Calculated properties

Cs₂LiCoCl₆ (space group P3̄m1, no. 164) | DD-RSH-CAM with spin-orbit coupling | offset of the lowest direct gap above the band gap calculated with DD-RSH-CAM: 0.18 eV